## slab of Ge(110) whose top-layer atoms are each capped with one H, etch step (*Ge)(*GeH)2Ge• + ClF3(g) → (*Ge)(*GeH)2GeF + ClF2(g) (the dangling bond taking F from ClF3), periodic slab with a lateral area of 1.36 nm²
r2SCAN+rVV10 results
remark: a structure isn't fully relaxed; other bonds change too
zero-point energy correction to the reaction energy from separated reactants to separated products: -0.04 eV